Computed values

Mo native oxide, modeled as a-MoO3 with 4.1 OH/nm², (benzene)(1,3-cyclohexadiene)ruthenium adsorbed, surface cell area 1.46 nm² | r²SCAN+rVV10 (remark: one patch of a glass that a learned potential made) | change in the cell's dipole moment on adsorption (positive if its positive end points outward): 1.58 e Å | zero-point correction to the adsorption energy: 0.10 eV | harmonic entropy of adsorption (250 °C, 1 bar): -199 J/(mol K)
θ-TaN(0001), with a full layer of NH in the places of the next N, HfCl4 adsorbed, surface cell area 0.89 nm² | r²SCAN+rVV10 (remark: its electronic state is in doubt) | change in the cell's dipole moment on adsorption (positive if its positive end points outward): -1.63 e Å | change in work function on adsorption: 3.32 eV | zero-point correction to the adsorption energy: 0.00 eV | harmonic entropy of adsorption (250 °C, 1 bar): -186 J/(mol K)